DFT results

1. KAg<sub>16</sub>Cu<sub>7</sub>P<sub>8</sub>S<sub>32</sub> in I-4: r²SCANh calculated E<sub>g</sub>^SOC 2.13 eV, crystal density 4.41 g/cm³, energy above the convex hull of competing phases 37 meV atom⁻¹
2. InSiO<sub>3</sub> in P-31m: r2SCAN meta-GGA enthalpy of formation -2.37 eV per atom
3. CaBiTaO<sub>5</sub> in P1: HSE06 hybrid DFT calculated E<sub>gap</sub> 4.38 eV
4. VPt<sub>8</sub> in I4/mmm, (301) facet: r2SCAN meta-GGA specific surface energy 1.81 J/m^2
5. Sn<sub>5</sub>Te<sub>7</sub> in C2/m, (001) facet: DFT (PBEsol) specific surface energy 0.16 J/m^2
6. antiperovskite Ni3CdC in Pm-3m: r2SCAN meta-GGA magnetization M 0.00 Bohr magnetons per atom
7. AgAlSeS in I2<sub>1</sub>2<sub>1</sub>2<sub>1</sub>: r²SCAN+rVV10 calculated E<sub>gap</sub> 2.08 eV
8. TiTaSbO<sub>6</sub> in P-1: r2SCAN meta-GGA magnetization M 0.00 Bohr magnetons per atom
9. rock-salt manganese monoxide in Fm-3m, (110) facet: r²SCAN+U+rVV10 specific surface energy 1.01 J/m^2
10. suolunite (Ca2Si2O5(OH)2·H2O) in Fdd2: r²SCAN+U ΔSCF, scaled to measurement estimated E<sub>abs</sub> (Ce³⁺, lowest 4f→5d) 3.94 eV
11. In2SnTe in I-42d: HSE06+D3 calculated min. direct gap 0.54 eV, calculated E<sub>g</sub>^SOC 0.32 eV, crystal density 5.70 g/cm³, energy above the convex hull of competing phases 60 meV atom⁻¹
12. SrPd<sub>2</sub>Zn<sub>3</sub> in P6/mmm: r2SCAN meta-GGA mean atomic volume 18.3 A^3/atom